{"formula": "orthorhombic iridium monosilicide", "sg": "Pnma, orthorhombic", "case": "Si randomly substituted for Ir, Ir-site fraction 12%, overall site fraction 6.0/100", "xc": "GGA-PBEsol", "remark": "a cell changed shape, which a film might not allow", "density [g/cm³]": 11.6, "volume change from the perfect crystal with as many sites (uncertain by 0.5 points or more) [%]": 2.1}
{"formula": "Si-doped monoclinic HfO2 (P21/c) with 6.25% of cation sites substituted", "case": "Hf30Si2O64 SQS supercell, one configuration, matched to the polar phase's (111) plane at 0% biaxial strain, own lowest-energy orientation", "xc": "r²SCAN+rVV10", "remark": "the monoclinic phase is strongly distorted", "density [g/cm³]": 9.649, "effective polar phonon frequency [cm-1]": 279}
{"formula": "Ru(C5H5)(CO)2Cl(s)", "case": "P21/c phase, molecular solid, 4 formula units in each primitive cell", "xc": "rev-vdW-DF2", "density [g/cm³]": 2.102, "lattice constant along the unique axis [Å]": 10.431, "lowest optical phonon wavenumber at Γ [cm-1]": 22}
{"formula": "Te-doped monoclinic Hf0.5Zr0.5O2 (P21/c) with 3.12% of cation sites substituted", "case": "0 GPa, Zr16Hf15TeO64 quasirandom supercell, single configuration", "xc": "r²SCAN+rVV10", "density [g/cm³]": 7.869, "effective polar phonon frequency [cm-1]": 343}